Simulation summary

Q: What does r²SCAN give for ReMoW2B4 in Pmm2?
A: The magnetic moment is 0.00 μB per atom.